When F-43m SiGe containing 2.2×10²⁰ cm⁻³ of P_Ge defects (0.926% of Ge sites) (ordered alloy, periodically repeated neutral dopants, lattice constants fixed at the undoped r2SCAN values, no SOC) is calculated with TASK on r2SCAN geometries (remark: not checked against measurements), the Ec(L) − E_CBM in the undoped host is 0.541 eV and the change in L-valley energy upon doping, measured from the conduction band edge is 0.037 eV.